First-principles data

- Nb5WMn4 (P4/mmm), (101) surface, 6.0 Å film: PBEsol (remark: doubtful: the cells may be in different spin or electronic states, so their differences needn't come from the stated change) mean distance to the nearest neighbour 2.472 Å, shortest distance between two atoms 2.408 Å
- (010) LaCoC₂ surface (Amm2), 11.3 Å thick film: r²SCAN mean distance to the nearest neighbour 1.835 Å, distance between the film's outermost nuclei 9.975 Å, shortest distance between two atoms 1.305 Å
- (001) Au₃In₂Bi₂ surface (C2/m), 17.2 Å thick film: r²SCAN mean distance to the nearest neighbour 2.826 Å, distance between the film's outermost nuclei 15.90 Å, shortest distance between two atoms 2.789 Å
- (100) Fe₂Pd₃Ni surface (C2/m), 15.8 Å thick film: PBEsol mean distance to the nearest neighbour 2.548 Å, distance between the film's outermost nuclei 14.38 Å, shortest distance between two atoms 2.459 Å
- NbW₂Mo, (010) surface slab, thickness: approx. 9 Å, indexing: ordered cell, substitution: V for outermost Mo: PBEsol mean distance to the nearest neighbour 2.661 Å, height between the outermost atoms 6.691 Å, distance from a replaced site to the nearest atom of the rest of the film 2.668 Å
- AsP (P3m1), free-standing 2D crystal, 2-layer stack: r²SCAN+D3(BJ) mean distance to the nearest neighbour 2.367 Å, height between the outermost atoms 5.938 Å, mean spacing of the layers 4.638 Å
- (112̄0) NaScS₂ surface (R3̄m), 3.7 Å thick film: HSE06 mean distance to the nearest neighbour 2.508 Å, distance between the film's outermost nuclei 2.149 Å, shortest distance between two atoms 2.417 Å
- (112̄0) VNiGa surface (P6̄m2), 8.1 Å thick film: r²SCAN mean distance to the nearest neighbour 2.426 Å, distance between the film's outermost nuclei 6.556 Å, shortest distance between two atoms 2.297 Å
- GeSi3C (R-3m), (11-20) surface, 7.2 Å film: r²SCAN mean distance to the nearest neighbour 2.085 Å, distance between the film's outermost nuclei 6.430 Å, shortest distance between two atoms 1.334 Å
- ZrSn₄S₁₀ (C2/m), free-standing 2D crystal, 2-layer stack: r²SCAN+D3(BJ) mean distance to the nearest neighbour 2.564 Å, height between the outermost atoms 8.963 Å, mean spacing of the layers 5.958 Å
- (112̄0) SrY₂S₃ surface (P3̄m1), 4.0 Å thick film: r²SCAN mean distance to the nearest neighbour 2.647 Å, distance between the film's outermost nuclei 2.370 Å, shortest distance between two atoms 2.603 Å
- (110) ordered HgS₀.₅Te₀.₅ surface (I4̄2d), 4.4 Å thick film: r²SCAN mean distance to the nearest neighbour 2.559 Å, distance between the film's outermost nuclei 3.069 Å, shortest distance between two atoms 2.475 Å
- (101) ErAu₄ surface (I4/m), 3.5 Å thick film: PBEsol mean distance to the nearest neighbour 2.779 Å, distance between the film's outermost nuclei 2.871 Å, shortest distance between two atoms 2.689 Å
- (100) BaRhPdSb₂ surface (P4/nmm), 7.0 Å thick film: r²SCAN mean distance to the nearest neighbour 2.785 Å, distance between the film's outermost nuclei 4.988 Å, shortest distance between two atoms 2.563 Å
- (010) Sr₂Ni₂As₂N surface (C2/m), 4.0 Å thick film: r²SCAN mean distance to the nearest neighbour 2.086 Å, distance between the film's outermost nuclei 2.245 Å, shortest distance between two atoms 1.734 Å
- (100) Ca₂Pd₂Bi surface (P4/mbm), 7.8 Å thick film: r²SCAN mean distance to the nearest neighbour 2.868 Å, distance between the film's outermost nuclei 6.229 Å, shortest distance between two atoms 2.797 Å
- (110) Rb₂AgNiF₆ surface (Fm3̄m), 11.9 Å thick film: r²SCAN mean distance to the nearest neighbour 2.126 Å, distance between the film's outermost nuclei 11.36 Å, shortest distance between two atoms 1.793 Å
- (0001) Pt₂AuAg₃ surface (P3̄m1), 14.1 Å thick film: r²SCAN mean distance to the nearest neighbour 2.818 Å, distance between the film's outermost nuclei 11.95 Å, shortest distance between two atoms 2.811 Å
- (100) Ba₂CdP₂ surface (Cmc2₁), 4.4 Å thick film: r²SCAN mean distance to the nearest neighbour 2.748 Å, distance between the film's outermost nuclei 6.406 Å, shortest distance between two atoms 2.536 Å
- (100) Ag₂Al surface (P4/nmm), 4.3 Å thick film: r²SCAN mean distance to the nearest neighbour 2.781 Å, distance between the film's outermost nuclei 2.780 Å, shortest distance between two atoms 2.747 Å
- (101̄0) La₃Pt₂CuIn₃ surface (P6̄2m), 6.7 Å thick film: r²SCAN mean distance to the nearest neighbour 2.860 Å, distance between the film's outermost nuclei 5.225 Å, shortest distance between two atoms 2.708 Å
- 1T-TiS₂, free-standing 2D crystal, 2-layer stack: r²SCAN+D3(BJ) mean distance to the nearest neighbour 2.417 Å, height between the outermost atoms 8.548 Å, mean spacing of the layers 5.731 Å
- (010) Pt₂GeBi surface (Pbcm), 7.3 Å thick film: PBEsol mean distance to the nearest neighbour 2.575 Å, distance between the film's outermost nuclei 6.058 Å, shortest distance between two atoms 2.479 Å
- (100) YInSe₃ surface (P2₁/m), 7.0 Å thick film: r²SCAN mean distance to the nearest neighbour 2.627 Å, distance between the film's outermost nuclei 5.073 Å, shortest distance between two atoms 2.525 Å
- (110) Sc₃Co₂Pd surface (P4/mmm), 4.4 Å thick film: r²SCAN mean distance to the nearest neighbour 2.522 Å, distance between the film's outermost nuclei 2.391 Å, shortest distance between two atoms 2.476 Å
- (101) CrRh₂ surface (I4/mmm), 12.9 Å thick film: r²SCAN mean distance to the nearest neighbour 2.480 Å, distance between the film's outermost nuclei 11.96 Å, shortest distance between two atoms 2.438 Å
- (110) Ta₃Mo₂Fe surface (P4/mmm), 6.7 Å thick film: PBEsol mean distance to the nearest neighbour 2.637 Å, distance between the film's outermost nuclei 4.456 Å, shortest distance between two atoms 2.458 Å
- (010) TiGeN₂O surface (Cc), 12.0 Å thick film: HSE06 mean distance to the nearest neighbour 1.777 Å, distance between the film's outermost nuclei 11.54 Å, shortest distance between two atoms 1.720 Å
- (001) BaAgSn surface (P2₁3), 14.5 Å thick film: PBEsol mean distance to the nearest neighbour 2.893 Å, distance between the film's outermost nuclei 12.56 Å, shortest distance between two atoms 2.627 Å
- (112̄0) ordered LaCuGe₀.₅Sn₀.₅ surface (P6̄m2), 4.4 Å thick film: r²SCAN mean distance to the nearest neighbour 2.633 Å, distance between the film's outermost nuclei 2.777 Å, shortest distance between two atoms 2.399 Å
- Al2Si2P3Br3 (P31m), sheet, 3 layers: r²SCAN+D3(BJ) mean distance to the nearest neighbour 2.233 Å, height between the outermost atoms 18.57 Å, mean spacing of the layers 7.333 Å
- (112̄0) BaHfAs₂ surface (P6₃/mmc), 6.0 Å thick film: r²SCAN mean distance to the nearest neighbour 2.783 Å, distance between the film's outermost nuclei 4.904 Å, shortest distance between two atoms 2.586 Å